Simulation summary

Crystal; Space group; Case; Method; Remark; Result
NbWTe₄; P6̄m2, #187; -1% (0001) biaxial strain; DFT (LDA); -; density of states within about 0.2 eV of the Fermi energy 0.585 states/eV per atom
HfNbO₄; P4̄m2, #115; [100] axis strained uniaxially by +0.75%; DFT-r2SCAN; -; density of states within about 0.2 eV of the Fermi energy 0.663 states/eV per atom
Co2NiSi6; I4/mmm; -; DFT (LDA); -; density of states within about 0.2 eV of the Fermi energy 0.258 states/eV per atom
Sr₂SnRuO₆; I4/m, #87; -; vdW-DF; -; "density of states within about 0.2 eV of the Fermi energy 0.355 states/eV per atom; spin polarization ratio near the Fermi energy -98.31 %; largest on-site spin moment 1.375 μB"
TiSiCSn; Pmm2; -; revPBE; -; "density of states within about 0.2 eV of the Fermi energy 0.599 states/eV per atom; mean magnitude of the group velocity on the Fermi surface 2.704 10⁵ m/s; spin polarization ratio near the Fermi energy 0.87 %; largest on-site spin moment 0.701 μB"
TaVSe₅; I4mm, #107; at a pressure of 1.5 GPa; DFT-PBEsol; -; density of states within about 0.2 eV of the Fermi energy 0.641 states/eV per atom
TiSe₂; -; sheet, in-plane strain: +2.4%, biaxial; DFT-PBEsol; -; "density of states within about 0.2 eV of the Fermi energy 0.255 states/eV per atom; E_strained − E_unstrained 7.727 meV per atom; mean normal membrane stress (tension positive) 1.577 N/m"
WC-type MoC; -; at a pressure of 10 GPa; DFT-PBEsol; -; "density of states within about 0.2 eV of the Fermi energy 0.202 states/eV per atom; mean magnitude of the group velocity on the Fermi surface 5.946 10⁵ m/s; ΔH relative to the NiAs structure type -167.0 meV per atom"
NiCuAl₂; Imm2, #44; [001] axis strained uniaxially by +1%; DFT-PBEsol; -; "density of states within about 0.2 eV of the Fermi energy 0.380 states/eV per atom; mean magnitude of the group velocity on the Fermi surface 6.678 10⁵ m/s; E_strained − E_unstrained 0.434 meV per atom"
SiC; P6̄m2, #187; -; DFT-r2SCAN; -; "density of states within about 0.2 eV of the Fermi energy 0.270 states/eV per atom; mean magnitude of the group velocity on the Fermi surface 11.40 10⁵ m/s"
B2 MgAu; -; -; DFT (LDA); -; "density of states within about 0.2 eV of the Fermi energy 0.282 states/eV per atom; mean magnitude of the group velocity on the Fermi surface 13.46 10⁵ m/s"
Ba₂Ti₂N₃F₃; Cm, #8; +0.8% (010) biaxial strain; DFT-PBE; -; "density of states within about 0.2 eV of the Fermi energy 0.257 states/eV per atom; E_strained − E_unstrained 0.720 meV per atom; average in-plane normal stress (+ tensile, − compressive) 1.056 GPa"
Ba2GaSbO6; P4/mmm; -; DFT (LDA); doubtful; density of states within about 0.2 eV of the Fermi energy 0.026 states/eV per atom
CaSn₂ZnSe₄; P4mm, #99; -; rev-vdW-DF2; -; density of states within about 0.2 eV of the Fermi energy 0.234 states/eV per atom
Sn₃Sb; Pm, #6; using the Bi₃Sb cell parameters; DFT-PBE; -; density of states within about 0.2 eV of the Fermi energy 0.678 states/eV per atom
WMoN2; P-3m1; -; DFT-PBEsol; -; "density of states within about 0.2 eV of the Fermi energy 0.454 states/eV per atom; mean magnitude of the group velocity on the Fermi surface 7.157 10⁵ m/s"
NaCl-type YAs; -; -; DFT (LDA); -; density of states within about 0.2 eV of the Fermi energy 0.115 states/eV per atom
Li₂MnO₂; Immm, #71; -; DFT-PBEsol; "not the ground state; doubtful: the run may have ended in a false, metastable or unconverged electronic or spin state"; "density of states within about 0.2 eV of the Fermi energy 0.246 states/eV per atom; spin polarization ratio near the Fermi energy -99.87 %; largest on-site spin moment 2.485 μB"
MoNi2Si6; P-3m1; at 5 GPa; DFT-r2SCAN; -; density of states within about 0.2 eV of the Fermi energy 0.246 states/eV per atom
Rh₃Al₄; Cm, #8; -; DFT-r2SCAN; -; density of states within about 0.2 eV of the Fermi energy 0.349 states/eV per atom
In2AlAsBi2; P3m1; at 2 GPa; PW91; -; density of states within about 0.2 eV of the Fermi energy 0.065 states/eV per atom
SnSi₂Ge₃; P3m1, #156; +1% (0001) biaxial strain; DFT (LDA); -; density of states within about 0.2 eV of the Fermi energy 0.048 states/eV per atom
ZrNb4C2N3; R3m; +0.8% biaxial strain in the (0001) plane; DFT-PBEsol; -; "density of states within about 0.2 eV of the Fermi energy 0.409 states/eV per atom; E_strained − E_unstrained 2.049 meV per atom; average in-plane normal stress (+ tensile, − compressive) 3.740 GPa"
RuCo; C2/m; -; DFT-PBE; -; "density of states within about 0.2 eV of the Fermi energy 1.286 states/eV per atom; mean magnitude of the group velocity on the Fermi surface 3.093 10⁵ m/s; spin polarization ratio near the Fermi energy 8.15 %; largest on-site spin moment 1.023 μB"